CdZn4S5 (space group R3m), +5.4% shear strain between [0001] and [11-20] by r²SCAN → energy relative to the unstrained cell 4.582 meV/atom, shear stress 1.313 GPa
R-niobium(V) oxide (space group C2/m), +2% strain along the [010] axis, no transverse cell relaxation by MACE-MPA-0+D3(BJ) (machine-learned potential) → energy relative to the unstrained cell 4.616 meV/atom, uniaxial stress, positive in tension 4.996 GPa